Ru(C2H5)Cp adsorbed on Ru(10-11)
functional: rev-vdW-DF2
shortest bond from adsorbate Ru to surface Ru: 2.36 Å
shortest bond from adsorbate C to surface Ru: 2.16 Å
longest Ru-C bond length within the adsorbate: 2.25 Å
longest C-C bond length within the adsorbate: 1.53 Å